Computed values

According to DFT-r2SCAN, orthorhombic perovskite VCaO3 has a density of 4.33 g/cm³, an energy relative to competing phases of -15 meV/atom, a cohesive energy (E_coh) of 6.08 eV per atom and a D(E_F) of 0.31 per eV per atom. Experiment gives it a density of 4.291 g/cm³ (perovskite type, X-ray cell volume).